DFT results

MnCoSi2 [P21]; r2SCAN; heat of formation -0.36 eV/atom
Sr2Pd3Ga4Si [P-4m2]; r2SCAN; heat of formation -0.64 eV/atom
Ta2NbMo5 [I4/mmm]; r2SCAN; heat of formation -0.15 eV/atom
Hf3Co8Pd [R3m]; r2SCAN; heat of formation -0.28 eV/atom